{"compound": "PtAu4Ag", "space_group": "Cmmm", "system": "neutral Au-on-Ag antisite, 36-atom cell", "method": "r2SCAN+SOC", "density of states within about 0.4 eV of the Fermi level [states/eV per atom]": 0.309}
{"compound": "Mn3Co8Si5", "space_group": "Pm-3m", "system": "neutral Co-on-Si antisite (site 1 of 3), 32-atom cell", "method": "PBEsol", "density of states within about 0.4 eV of the Fermi level [states/eV per atom]": 0.483, "spin polarisation near the Fermi level [%]": 15.65, "net spin moment of the cell [μB]": 35.01, "largest spin moment on one atom [μB]": 2.960}